First-principles data

HISS run on wurtzite gallium mononitride, Ca_Ga-V_Ga associate, overall spin moment 2 μB when the defect charge is -2, 1 μB when it is -3 (remark: one charge is never the lowest (negative U); the pair isn't bound at some charges; such values missed their lab check) finished: relaxation energy (charge -2, from the geometry of charge -3) = 0.69 eV, Huang Rhys factor (charge -2, from the geometry of charge -3) = 16, effective phonon energy (charge -2, along the -2/-3 configuration coordinate) = 38 meV, relaxation energy (charge -3, from the geometry of charge -2) = 0.73 eV, Huang Rhys factor (charge -3, from the geometry of charge -2) = 16, effective phonon energy (charge -3, along the -2/-3 configuration coordinate) = 41 meV